ScBa2AsO6 (Fm-3m) | r²SCAN | number of electrons in occupied 5p states per Ba atom 5.9 | barium 5p band centre (filled states only, valence band top at zero) -10.07 eV | number of electrons in occupied 3d states per Sc atom 1.3 | scandium 3d band centre (filled states only, valence band top at zero) -2.75 eV | number of electrons in occupied 4s states per As atom 0.7 | arsenic 4s band centre (filled states only, valence band top at zero) -9.04 eV
Al3Au8Ag2 (Cmmm) | r²SCAN | number of electrons in occupied 4d states per Ag atom 9.9 | occupied Ag 4d band center relative to the Fermi level -4.46 eV | number of electrons in occupied 5d states per Au atom 9.7 | occupied Au 5d band center relative to the Fermi level -5.08 eV | number of electrons in occupied 3p states per Al atom 2.4 | occupied Al 3p band center relative to the Fermi level -4.87 eV
ScAm(BO3)2 (R-3) | r²SCAN | number of electrons in occupied 2p states per B atom 1.0 | boron 2p band centre (filled states only, valence band top at zero) -6.17 eV | number of electrons in occupied 2p states per O atom 4.9 | oxygen 2p band centre (filled states only, valence band top at zero) -4.48 eV
Ga3In2Ag8 (P2/m) | r²SCAN | number of electrons in occupied 4d states per Ag atom 9.8 | occupied Ag 4d band center relative to the Fermi level -5.14 eV | number of electrons in occupied 5s states per In atom 1.3 | occupied In 5s band center relative to the Fermi level -5.93 eV | number of electrons in occupied 5p states per In atom 2.4 | occupied In 5p band center relative to the Fermi level -3.36 eV
RhSrAsO6 (P312) | r²SCAN | number of electrons in occupied 4d states per Rh atom 6.7 | rhodium 4d band centre (filled states only, valence band top at zero) -4.15 eV | number of electrons in occupied 4s states per As atom 0.7 | arsenic 4s band centre (filled states only, valence band top at zero) -9.61 eV | number of electrons in occupied 4p states per As atom 1.1 | arsenic 4p band centre (filled states only, valence band top at zero) -5.94 eV
ZnAuNb4C2 (P-6m2) | r²SCAN | number of electrons in occupied 2p states per C atom 3.2 | occupied C 2p band center relative to the Fermi level -4.60 eV
Bi2SnRh7Te2 (C2/m) | r²SCAN | number of electrons in occupied 6s states per Bi atom 1.8 | occupied Bi 6s band center relative to the Fermi level -11.14 eV | number of electrons in occupied 6p states per Bi atom 3.0 | occupied Bi 6p band center relative to the Fermi level -3.28 eV | number of electrons in occupied 5s states per Te atom 1.7 | occupied Te 5s band center relative to the Fermi level -12.35 eV
Sn4SbSeS2 (P2/m) | r2SCAN+rVV10 | number of electrons in occupied 5s states per Sn atom 1.8 | occupied Sn 5s band center relative to the Fermi level -6.15 eV | number of electrons in occupied 5p states per Sn atom 1.9 | number of electrons in occupied 5s states per Sb atom 1.6 | occupied Sb 5s band center relative to the Fermi level -9.28 eV | number of electrons in occupied 5p states per Sb atom 3.5
Sc7C2Bi3 (Cmmm) | r²SCAN | number of electrons in occupied 3d states per Sc atom 1.9 | occupied Sc 3d band center relative to the Fermi level -2.42 eV | number of electrons in occupied 2p states per C atom 3.5 | occupied C 2p band center relative to the Fermi level -3.08 eV | number of electrons in occupied 6s states per Bi atom 1.7 | occupied Bi 6s band center relative to the Fermi level -11.81 eV
AuRhTa2 (P4/mmm) | r²SCAN | number of electrons in occupied 5d states per Ta atom 4.0 | occupied Ta 5d band center relative to the Fermi level -2.46 eV | number of electrons in occupied 4d states per Rh atom 8.1 | occupied Rh 4d band center relative to the Fermi level -3.26 eV | number of electrons in occupied 5d states per Au atom 9.5 | occupied Au 5d band center relative to the Fermi level -5.52 eV
Sr2Au6SnSi (Pmmn) | r²SCAN | number of electrons in occupied 3p states per Si atom 3.4 | occupied Si 3p band center relative to the Fermi level -4.14 eV
La2CuAl2 (C2/m) | r²SCAN | number of electrons in occupied 5d states per La atom 2.3 | occupied La 5d band center relative to the Fermi level -1.70 eV | number of electrons in occupied 4f states per La atom 0.1 | occupied La 4f band center relative to the Fermi level -1.19 eV | number of electrons in occupied 3d states per Cu atom 9.7 | occupied Cu 3d band center relative to the Fermi level -3.16 eV
Ag5Pd2 (C2/c) | r²SCAN | number of electrons in occupied 4d states per Pd atom 9.5 | occupied Pd 4d band center relative to the Fermi level -2.08 eV | number of electrons in occupied 4d states per Ag atom 9.9 | occupied Ag 4d band center relative to the Fermi level -4.56 eV
Sn2InRh2NiLa3 (Amm2) | r²SCAN | number of electrons in occupied 5d states per La atom 2.2 | occupied La 5d band center relative to the Fermi level -2.31 eV | number of electrons in occupied 4f states per La atom 0.2 | occupied La 4f band center relative to the Fermi level -1.55 eV | number of electrons in occupied 3d states per Ni atom 8.9 | occupied Ni 3d band center relative to the Fermi level -1.67 eV
Tutton's salt Tl2Co(SO4)2·6H2O | r2SCAN+U | number of electrons in occupied 1s states per H atom 0.4 | hydrogen 1s band centre (filled states only, valence band top at zero) -7.59 eV | number of electrons in occupied 3p states per S atom 1.2 | sulfur 3p band centre (filled states only, valence band top at zero) -6.38 eV | number of electrons in occupied 2p states per O atom 5.0 | oxygen 2p band centre (filled states only, valence band top at zero) -3.78 eV
NiCu4Sn (Pmmn) | r²SCAN | number of electrons in occupied 5p states per Sn atom 3.3 | occupied Sn 5p band center relative to the Fermi level -4.41 eV